GaAl3PSb3 (space group Amm2) by r2SCAN => formation energy from the elements -0.32 eV/atom
Ti2Mo2Rh (space group I4/mmm) by HSE06 (remark: doubtful: it includes the strain energy of another functional's geometry) => formation energy from the elements -0.56 eV/atom